optB88-vdW//rev-vdW-DF2 gives the reaction MoO2I2* + Si* → MoO2I* + SiI* on Mo(110) (remark: this method puts whole depositions too far uphill; a bond is so stretched that an adsorbate may be little more than its pieces) a reaction energy at infinite separation of the adsorbed species of 0.88 eV.